Computed values

According to DFT-PBEsol, the neutral V_La defect in rhombohedral CsLaTe2 [R-3m, #166] (28-site supercell) (remark: doubtful: the moment doesn't fit the electron count, so bands are partly filled on this k-mesh) has a net spin moment of the cell of 2.508 μB and a largest spin moment on one atom of 0.250 μB.

At the DFT-PBEsol level, monoclinic CoMnNi2Pt2 (0 0 1) [P2/m, #10] (thickness t = 6.3 Å) shows a surface energy of 1.6 J/m2.

At the SevenNet-l3i5 (machine-learned potential) level, monoclinic Cd2Mg2S5Zn [Cm, #8] shows a bulk modulus of 56 GPa.

At the HSEsol level, the (10-11) surface of AlB2-type MgB2 [P6/mmm] (10.6 Å film) shows a work function of 3.5 eV.

At the DFT (LDA) level, tetragonal BCrZr (0 0 1) [P4/nmm, #129] (thickness t = 13.4 Å) shows a work function of 3.8 eV.

At the AM05 level, tetragonal Cu4Rh [I4/m, #87] shows a density of states within about 0.4 eV of the Fermi level of 0.649 states/eV per atom.

At the DFT-r2SCAN level, the neutral Hg_Cd defect (next to 4 Te) in monoclinic Cd4HgSeTe4 [Cm, #8] (30-site supercell) shows a calculated widest gap near the Fermi level of 0.523 eV and a calculated gap between filled and empty levels of 0.523 eV.

According to EAM (force field), triclinic Co2Cu6Ni2PdPt5 [P1, #1] has a bulk modulus of 155 GPa.

At the r2SCAN+SOC level, the (11-20) surface of Y3AsS2 [P-3m1] (5.9 Å film) shows a density of states within about 0.2 eV of the Fermi level of 0.335 states/eV per atom.

According to DFT-PBEsol, the Ru_Pt defect (site 1 of 3) in orthorhombic CuLa2Pt4Si3 [C222, #21] (site fraction 1/12) has a substitution energy of 0.4 eV.

According to BEEF-vdW, Mn substituting for Zn (site 3 of 4) in Cd3Zn4O7 [Cm] (1 in 12) has a calculated gap between filled and empty levels of 0.000 eV.

According to DFT-r2SCAN, trigonal Mo2Si [P-31m, #162] has a density of states within about 0.4 eV of the Fermi level of 0.452 states/eV per atom.